Calculated properties

UO2F2 in R-3m was studied in r²SCAN+rVV10, where its density equals 6.67 g/cm³, its energy above competing phases equals -96 meV/atom and its cohesive energy equals 6.16 eV/atom. Measurements on it find a density of 6.37 g/cm³ (calculated from X-ray cell, X-ray diffraction).